Computed values

TaO(PO<sub>4</sub>) (P4/n)
functional: HSE06
computed smallest valence-to-conduction band separation at the same k-point: 5.98 eV
computed electronic band gap E<sub>g</sub> with SOC included: 5.47 eV
computed direct band gap with SOC: 5.96 eV